DFT results

1. Si2Ti (space group Fddd), random distribution of Cr on the Ti sublattice, 11.9 per 100 lattice sites, i.e. 36% of the Ti sublattice, ferromagnetic initialization: PBEsol shortest Cr–Cr distance 3.06 Å, d_min(Cr–Ti) 3.06 Å, d_min(Cr–Si) 2.42 Å, shortest Ti–Ti distance 3.02 Å, d_min(Ti–Si) 2.46 Å, shortest Si–Si distance 2.44 Å